Calculated properties

| formula | system | method | remark | C 1s XPS binding energy referred to the vacuum level of the surface before adsorption and calibrated to a single measured peak [eV] |
|---|---|---|---|---|
| bare Si(100), with buckled dimers (p(2×2)) | C atom (bonded to N and 2 C; one of 2 alike) of intact adsorbed benzotriazole, coverage 0.85 per nm² | PBEsol ΔSCF on r2SCAN+rVV10 geometries | its lab check passed, but had no case like this; less sure, as electrons probably drifted into a level that the hole pulls down | 291.03 |